Rh4Zn2InGa [P4/mmm]
functional: r2SCAN
interband part of Im ε(ω) at a photon energy of 3 eV: 11
interband part of Im ε(ω) at a photon energy of 5 eV: 3.8

La3ScO [Pm-3m]
functional: r2SCAN+rVV10
interband part of Im ε(ω) at a photon energy of 0.5 eV: 59
interband part of Im ε(ω) at a photon energy of 0.75 eV: 46
interband part of Im ε(ω) at a photon energy of 1 eV: 37
interband part of Im ε(ω) at a photon energy of 1.25 eV: 34
interband part of Im ε(ω) at a photon energy of 1.5 eV: 27
interband part of Im ε(ω) at a photon energy of 2 eV: 19

Nb2AuAl [P4/mmm]
functional: r2SCAN
interband part of Im ε(ω) at a photon energy of 3 eV: 15
interband part of Im ε(ω) at a photon energy of 5 eV: 7.5

Nb2RhAl3 [P6_3/mmc]
functional: r2SCAN
interband part of Im ε(ω) at a photon energy of 0.5 eV: 53
interband part of Im ε(ω) at a photon energy of 0.75 eV: 48
interband part of Im ε(ω) at a photon energy of 1 eV: 45
interband part of Im ε(ω) at a photon energy of 1.25 eV: 41
interband part of Im ε(ω) at a photon energy of 1.5 eV: 24
interband part of Im ε(ω) at a photon energy of 2 eV: 19

Zr2Ta [Cm]
functional: r2SCAN
interband part of Im ε(ω) at a photon energy of 0.5 eV: 134
interband part of Im ε(ω) at a photon energy of 0.75 eV: 79
interband part of Im ε(ω) at a photon energy of 1 eV: 59
interband part of Im ε(ω) at a photon energy of 1.25 eV: 39
interband part of Im ε(ω) at a photon energy of 1.5 eV: 24
interband part of Im ε(ω) at a photon energy of 2 eV: 16

Y3NiPd2 [P4/mmm]
functional: r2SCAN
interband part of Im ε(ω) at a photon energy of 0.5 eV: 11
interband part of Im ε(ω) at a photon energy of 0.75 eV: 4.9
interband part of Im ε(ω) at a photon energy of 1 eV: 7.9
interband part of Im ε(ω) at a photon energy of 1.25 eV: 14
interband part of Im ε(ω) at a photon energy of 1.5 eV: 14
interband part of Im ε(ω) at a photon energy of 2 eV: 8.9

Ca2Pt3InGa4 [P-4m2]
functional: r2SCAN
interband part of Im ε(ω) at a photon energy of 0.5 eV: 63
interband part of Im ε(ω) at a photon energy of 0.75 eV: 43
interband part of Im ε(ω) at a photon energy of 1 eV: 32
interband part of Im ε(ω) at a photon energy of 1.25 eV: 25
interband part of Im ε(ω) at a photon energy of 1.5 eV: 22
interband part of Im ε(ω) at a photon energy of 2 eV: 12

Ti4ZnC2S [P-6m2]
functional: r2SCAN
interband part of Im ε(ω) at a photon energy of 3 eV: 13
interband part of Im ε(ω) at a photon energy of 5 eV: 11

LaMgRu [Cmce]
functional: r2SCAN
interband part of Im ε(ω) at a photon energy of 0.5 eV: 41
interband part of Im ε(ω) at a photon energy of 0.75 eV: 27
interband part of Im ε(ω) at a photon energy of 1 eV: 24
interband part of Im ε(ω) at a photon energy of 1.25 eV: 18
interband part of Im ε(ω) at a photon energy of 1.5 eV: 18
interband part of Im ε(ω) at a photon energy of 2 eV: 19

Zr5CP3 [P6_3/mcm]
functional: r2SCAN
interband part of Im ε(ω) at a photon energy of 0.5 eV: 65
interband part of Im ε(ω) at a photon energy of 0.75 eV: 40
interband part of Im ε(ω) at a photon energy of 1 eV: 36
interband part of Im ε(ω) at a photon energy of 1.25 eV: 31
interband part of Im ε(ω) at a photon energy of 1.5 eV: 32
interband part of Im ε(ω) at a photon energy of 2 eV: 22

Ti3O [Cmmm]
functional: r2SCAN
interband part of Im ε(ω) at a photon energy of 3 eV: 16
interband part of Im ε(ω) at a photon energy of 5 eV: 8.1

HfGe2 [Fddd]
functional: r2SCAN
interband part of Im ε(ω) at a photon energy of 0.5 eV: 34
interband part of Im ε(ω) at a photon energy of 0.75 eV: 36
interband part of Im ε(ω) at a photon energy of 1 eV: 33
interband part of Im ε(ω) at a photon energy of 1.25 eV: 25
interband part of Im ε(ω) at a photon energy of 1.5 eV: 26
interband part of Im ε(ω) at a photon energy of 2 eV: 23

La2PdCu4Ge3 [P-4m2]
functional: r2SCAN
interband part of Im ε(ω) at a photon energy of 0.5 eV: 58
interband part of Im ε(ω) at a photon energy of 0.75 eV: 39
interband part of Im ε(ω) at a photon energy of 1 eV: 32
interband part of Im ε(ω) at a photon energy of 1.25 eV: 26
interband part of Im ε(ω) at a photon energy of 1.5 eV: 22
interband part of Im ε(ω) at a photon energy of 2 eV: 16

V2RuGa [F-43m]
functional: r2SCAN
interband part of Im ε(ω) at a photon energy of 3 eV: 26
interband part of Im ε(ω) at a photon energy of 5 eV: 9.1

URh6In [P4/mmm]
functional: r2SCAN
interband part of Im ε(ω) at a photon energy of 3 eV: 22
interband part of Im ε(ω) at a photon energy of 5 eV: 8.9

Y3Pd2Ag [Cmmm]
functional: r2SCAN
interband part of Im ε(ω) at a photon energy of 3 eV: 5.0
interband part of Im ε(ω) at a photon energy of 5 eV: 8.8

Pd4Au3 [C2/m]
functional: r2SCAN
interband part of Im ε(ω) at a photon energy of 0.5 eV: 72
interband part of Im ε(ω) at a photon energy of 0.75 eV: 48
interband part of Im ε(ω) at a photon energy of 1 eV: 36
interband part of Im ε(ω) at a photon energy of 1.25 eV: 30
interband part of Im ε(ω) at a photon energy of 1.5 eV: 25
interband part of Im ε(ω) at a photon energy of 2 eV: 18

La3Sb2Te [P-3m1]
functional: r2SCAN+rVV10
interband part of Im ε(ω) at a photon energy of 0.5 eV: 0.67
interband part of Im ε(ω) at a photon energy of 0.75 eV: 0.20
interband part of Im ε(ω) at a photon energy of 1 eV: 0.12
interband part of Im ε(ω) at a photon energy of 1.25 eV: 0.15
interband part of Im ε(ω) at a photon energy of 1.5 eV: 2.2
interband part of Im ε(ω) at a photon energy of 2 eV: 7.0

CaZnSn [Pnma]
functional: r2SCAN
interband part of Im ε(ω) at a photon energy of 3 eV: 19
interband part of Im ε(ω) at a photon energy of 5 eV: 5.1

BaSrCa2Ag4 [R-3m]
functional: r2SCAN
interband part of Im ε(ω) at a photon energy of 0.5 eV: 58
interband part of Im ε(ω) at a photon energy of 0.75 eV: 20
interband part of Im ε(ω) at a photon energy of 1 eV: 8.6
interband part of Im ε(ω) at a photon energy of 1.25 eV: 5.6
interband part of Im ε(ω) at a photon energy of 1.5 eV: 5.3
interband part of Im ε(ω) at a photon energy of 2 eV: 8.7

HfNiGa [P-62c]
functional: r2SCAN
interband part of Im ε(ω) at a photon energy of 3 eV: 18
interband part of Im ε(ω) at a photon energy of 5 eV: 10

In3Ga8Sn [R3m]
functional: r2SCAN
interband part of Im ε(ω) at a photon energy of 0.5 eV: 262
interband part of Im ε(ω) at a photon energy of 0.75 eV: 155
interband part of Im ε(ω) at a photon energy of 1 eV: 86
interband part of Im ε(ω) at a photon energy of 1.25 eV: 50
interband part of Im ε(ω) at a photon energy of 1.5 eV: 33
interband part of Im ε(ω) at a photon energy of 2 eV: 15

LaSc3Fe [Pm-3m]
functional: r2SCAN
interband part of Im ε(ω) at a photon energy of 0.5 eV: 65
interband part of Im ε(ω) at a photon energy of 0.75 eV: 26
interband part of Im ε(ω) at a photon energy of 1 eV: 19
interband part of Im ε(ω) at a photon energy of 1.25 eV: 19
interband part of Im ε(ω) at a photon energy of 1.5 eV: 19
interband part of Im ε(ω) at a photon energy of 2 eV: 25

Dy2InGe2 [P4/mbm]
functional: r2SCAN
interband part of Im ε(ω) at a photon energy of 0.5 eV: 31
interband part of Im ε(ω) at a photon energy of 0.75 eV: 26
interband part of Im ε(ω) at a photon energy of 1 eV: 28
interband part of Im ε(ω) at a photon energy of 1.25 eV: 29
interband part of Im ε(ω) at a photon energy of 1.5 eV: 25
interband part of Im ε(ω) at a photon energy of 2 eV: 26